According to rev-vdW-DF2, S2Sc (space group R3m, rhombohedral) has a net magnetic moment of 0.00 μB per atom.

At the DFT-r2SCAN level, CNRe3 (space group R-3m, rhombohedral) shows a volume of 11.1 Å³ per atom.

At the DD-r2SCANH with spin-orbit coupling level, LiHgGaTe3 (space group C2221) shows a theoretical band gap of 1.47 eV.

At the r2SCAN, harmonic level, LaFe6Pt2InSb24 (space group R-3) (element: In) shows a root-mean-square displacement of In along one axis at 298 K by r2SCAN of 0.238 Å.

According to r2SCAN with the gap of HSE06, with independent particles, NNbO3Ti (space group P21, monoclinic) has a film's extinction coefficient k at 532 nm of 0.00 and a film's refractive index n at 532 nm of 2.90.

At the Boltzmann equation in r2SCAN+rVV10 level, Cs2NaSb3Sn3 (space group P3m1, trigonal) (temperature: 300) shows a mean lattice thermal conductivity at 300 K by the Boltzmann equation in r2SCAN of 1.07 W/(m K), a lattice thermal conductivity in its worst direction at 300 K by the Boltzmann equation in r2SCAN of 0.63 W/(m K), a ratio of the best direction's lattice thermal conductivity to the worst's at 300 K by the Boltzmann equation in r2SCAN of 2.06, a mean width of the phonons, as a share of their frequency, at 300 K by the Boltzmann equation in r2SCAN of 2.76 % and a share of the lattice thermal conductivity that is tunnelling between modes at 300 K by the Boltzmann equation in r2SCAN of 7.53 %.

At the DFT-r2SCAN level, the (001) Bi2Nb8O7 surface (space group I4/mmm, tetragonal) shows a work function of 4.73 eV.

According to DFT-r2SCAN, N8NbSc4Zr3 (space group R-3m, rhombohedral) has a formation energy of -2.00 eV per atom.

At the DFT-HSE06 level, Au2CdSe4Sn (space group C2/c, monoclinic) shows a theoretical band gap of 0.52 eV.

According to DFT-r2SCAN, the (-111) surface of Ca6La6ScGa6Al6Hf6SbO48 (space group P1) (remark: may be polar) has a surface energy of 1.44 J/m².

According to r2SCAN+rVV10, Cu2SiTe3 (space group Cmc21, orthorhombic) has a formation energy of -0.08 eV per atom.

At the DFT-r2SCAN level, the (11-22) surface of YbGa2N2 (space group P63/mmc) shows a work function of 3.59 eV.

According to r2SCAN+rVV10, PbBi4Sb4Se (space group I4) has a mean absorption of a small sphere in water from 400 to 700 nm of 6.2 μm² per μm³.

According to a learned potential, on a structure that the potential relaxed and DFT didn't, InS8Sn6 (space group Fm-3m, cubic) has a volume by a learned potential, on a structure that it relaxed and DFT didn't of 23.95 Å³ per atom, a formation energy by a learned potential, on a structure that it relaxed and DFT didn't of -0.493 eV per atom and an energy above rivals by a learned potential, on a structure that it relaxed and DFT didn't of 83 meV per atom.

At the DFT-HSE06 level, S2Se12Si7 (space group C2, monoclinic) shows a theoretical band gap of 3.61 eV.

At the DFT-r2SCAN level, B2Ba3Nb3O12 (space group P-62m, hexagonal) (remark: the magnetic order is undecided) shows a largest atomic moment of 0.48 μB, a magnetisation of 0.13 T, a size of the spin polarisation at Fermi level of 82 % and a lead of parallel spins over the best other order of 0.0 meV per magnetic atom.